DFT results

Q: What does linear response in r²SCAN give for WCo2B4 [Immm]?
A: The EPC constant λ calculated with r2SCAN is 0.16.